[LAK ΔSCF on r2SCAN geometries] a-InGaZnO4 at a low density of 5.24 g/cm³, In atom (with a share of the trapped electrons; neighbours O at 2.13, 2.14 and 2.29 Å; nearest metal In at 2.92 Å; 2.65 Å from the defect) at interstitial H (charge -1; as a hydroxyl; nearest metals Zn at 2.4 Å, Ga at 2.6 Å, In at 2.6 Å, In at 2.7 Å and Ga at 2.9 Å) (remark: not checked against measurements; a learned potential made the glass; metals trap two of the electrons, and in HSE06 such forms are almost never as stable as charge +1; without the cell's charged background, about 0.2 eV higher per unit of positive charge): ΔEB(In 3d) with respect to the pristine-film In average = -0.16 eV
[HSE06 ΔSCF on r2SCAN geometries] a-InGaZnO (In:Ga:Zn = 2:1:1), In atom (with a share of the trapped electrons; neighbours O at 2.12, 2.20, 2.27, 2.31 and 2.48 Å; nearest metal In at 2.91 Å; 4.33 Å from the defect) at interstitial H (charge -1; as a hydroxyl; nearest metals Zn at 2.1 Å, Zn at 2.3 Å, Ga at 2.3 Å, In at 2.7 Å and In at 3.0 Å) (remark: not checked against measurements; a learned potential made the glass; it may ionize in a larger cell; metals trap two of the electrons, and in HSE06 such forms are almost never as stable as charge +1; without the cell's charged background, about 0.2 eV higher per unit of positive charge): ΔEB(In 3d) with respect to the pristine-film In average = -1.13 eV
[r2SCAN ΔSCF] a-InGaZnO (In:Ga:Zn = 3:1:2), In atom (with a share of the trapped electrons; neighbours O at 2.10, 2.12, 2.13 and 2.42 Å; nearest metal In at 2.67 Å; 2.7 Å from the defect) at interstitial H (charge -1; as a hydroxyl; nearest metals Zn at 2.5 Å, Ga at 2.6 Å, Zn at 2.6 Å, Zn at 2.6 Å and In at 2.7 Å) (remark: not checked against measurements; a learned potential made the glass; it may ionize in a larger cell; metals trap two of the electrons, and in HSE06 such forms are almost never as stable as charge +1; includes a lasting rearrangement of the glass; without the cell's charged background, about 0.2 eV higher per unit of positive charge): ΔEB(In 3d) with respect to the pristine-film In average = -0.10 eV
[r2SCAN ΔSCF] a-InGaZnO (In:Ga:Zn = 2:1:2), In atom (with a share of the trapped electrons; neighbours O at 2.11, 2.12, 2.14 and 2.31 Å; nearest metal Ga at 2.75 Å; 1.92 Å from the defect) at an O vacancy (charge 0; the missing O was bonded to 3 In and 1 Ga; nearest metals Ga at 1.6 Å, In at 1.9 Å, In at 2.4 Å, In at 2.4 Å and Ga at 3.5 Å) (remark: not checked against measurements; a learned potential made the glass): ΔEB(In 3d) with respect to the pristine-film In average = -0.05 eV
[LAK ΔSCF on r2SCAN geometries] a-InGaZnO (In:Ga:Zn = 4:2:3), In atom (with a share of the trapped electrons; neighbours O at 2.04, 2.13, 2.21 and 2.25 Å; nearest metal In at 2.81 Å; 2.24 Å from the defect) at an O vacancy (charge 0; the missing O was bonded to 4 In; nearest metals In at 2.2 Å, In at 2.2 Å, In at 2.4 Å, In at 2.4 Å and In at 3.1 Å) (remark: not checked against measurements; a learned potential made the glass): ΔEB(In 3d) with respect to the pristine-film In average = -0.34 eV
[LAK ΔSCF on r2SCAN geometries] amorphous In2O3, In atom (neighbours O at 2.11, 2.14, 2.14, 2.16 and 2.43 Å; H at 1.89 Å; nearest metal In at 3.23 Å; 1.89 Å from the defect) at interstitial H (charge -1; as H on metal; nearest metals In at 1.9 Å, In at 1.9 Å, In at 2.6 Å, In at 2.6 Å and In at 3.8 Å) (remark: not checked against measurements; a learned potential made the glass; usually not the lowest form at this charge; without the cell's charged background, about 0.2 eV higher per unit of positive charge): ΔEB(In 3d) with respect to the pristine-film In average = -0.30 eV
[HSE06 ΔSCF on r2SCAN geometries] a-InGaZnO (In:Ga:Zn = 4:1:1), In atom (with a share of the trapped electrons; neighbours O at 2.10, 2.16, 2.23 and 2.34 Å; nearest metal In at 2.74 Å; 4.59 Å from the defect) at interstitial H (charge -1; as a hydroxyl; nearest metals Ga at 2.5 Å, In at 2.6 Å, In at 2.7 Å, Ga at 2.8 Å and In at 3.1 Å) (remark: not checked against measurements; a learned potential made the glass; metals trap two of the electrons, and in HSE06 such forms are almost never as stable as charge +1; includes a lasting rearrangement of the glass; without the cell's charged background, about 0.2 eV higher per unit of positive charge): ΔEB(In 3d) with respect to the pristine-film In average = -0.35 eV
[r2SCAN ΔSCF] a-InGaZnO (In:Ga:Zn = 5:1:6), In atom (with a share of the trapped electrons; neighbours O at 2.10, 2.23, 2.31 and 2.47 Å; nearest metal Zn at 2.65 Å; 2.6 Å from the defect) at interstitial H (charge -1; as a hydroxyl; nearest metals Zn at 2.5 Å, In at 2.6 Å, In at 2.6 Å, Ga at 2.7 Å and Zn at 2.9 Å) (remark: not checked against measurements; a learned potential made the glass; it may ionize in a larger cell; metals trap two of the electrons, and in HSE06 such forms are almost never as stable as charge +1; without the cell's charged background, about 0.2 eV higher per unit of positive charge): ΔEB(In 3d) with respect to the pristine-film In average = -0.59 eV